MACE-MPA-0 (machine-learned potential) gives cubic CrIr3 (space group Pm-3m) a softest optical mode frequency at q = 0 (negative if unstable) of 115.7 cm⁻¹. r²SCAN predicts that cubic LiIrGa2 (space group Fm-3m) has a softest optical mode frequency at q = 0 (negative if unstable) of 144.6 cm⁻¹. PBEsol predicts that a two-dimensional (2D) nanosheet of HfZrSn2Se8 (+1.5% in-plane biaxial strain) has an E_strained − E_unstrained of 3.459 meV per atom and an average in-plane stress (tensile positive) of 1.032 N/m. PBE predicts that wurtzite SiC (B4-type starting model) (remark: doubtful: it includes the strain energy of another functional's geometry) has a structural energy difference relative to the Cm form of -264.5 meV per atom. optB88-vdW predicts that orthorhombic TiCr2NbO8 (space group Cmmm) (using the TiRu2NbO8 cell parameters) has an electronic DOS in a window of about ±0.4 eV centered on the Fermi energy of 0.260 states/eV per atom, a spin polarization near E_F of 99.68 % and a largest on-site spin moment of 2.412 μ_B. PBEsol gives orthorhombic Al2O3 (space group Pna21) (-1% (001) biaxial strain) an electron effective mass m* of 0.38 m₀. PBE gives trigonal CaCdZnS3 (space group P3m1) a m_h* (harmonic average over directions) of 0.678 m₀, a Hill shear modulus of 6.31 GPa, an E_VRH of 18.15 GPa, a C11 of 68.59 GPa and a C12 of 38.95 GPa. PET-OMat-S (machine-learned potential) gives tetragonal ScVHg (space group I4mm) (remark: not the ground state) a compression modulus of 91 GPa. rev-vdW-DF2 gives trigonal Sn2STe3 (space group P3m1) an atomic volume of 30.0 Å3/atom. r²SCAN predicts that full-Heusler MnCo2Sb has a largest on-site spin moment of 3.638 μ_B, a polycrystalline Poisson's ratio ν (Hill average) of 0.290, a longitudinal sound speed in the polycrystalline material of 5.718 km s⁻¹, a S-wave velocity of the polycrystalline material of 3.110 km s⁻¹ and a θ_D^el of 435.6 K. GFN1-xTB (tight binding) predicts that tetragonal Ge3Sn (space group P-4m2) has a compression modulus of 69 GPa. PBEsol predicts that orthorhombic CaMgHfGe2 (space group Cmmm) (+2% (001) biaxial strain) has an a-axis lattice constant of 9.981 Å, a b of 10.49 Å, a unit-cell parameter c of 3.959 Å, a volumetric mass density of 6.217 g/cm3, a mean nearest-neighbor separation of 2.739 Å and a shortest Ca nearest-neighbour distance of 2.923 Å. MACE-MPA-0 (machine-learned potential) predicts that tetragonal HfSnO4 (space group P-4m2) has a softest optical mode frequency at q = 0 (negative if unstable) of -52.55 cm⁻¹. TPSS predicts that PdNiZn2 (space group P4/mmm) has an electronic DOS in a window of about ±0.2 eV centered on the Fermi energy of 0.422 states/eV per atom and a mean Fermi velocity ⟨v_F⟩ of 5.855 10⁵ m/s. LAK gives orthorhombic WTiO4 (space group Cmmm) an electronic DOS in a window of about ±0.2 eV centered on the Fermi energy of 0.584 states/eV per atom. PBE predicts that tetragonal YCoGa5 (space group P4/mmm) has an electronic DOS in a window of about ±0.2 eV centered on the Fermi energy of 0.297 states/eV per atom.